Simulation summary

GGA-PBEsol run on rhombohedral Au₂AgSn₃ [R3̄c, #167] finished: enthalpy of formation = -0.1 eV per atom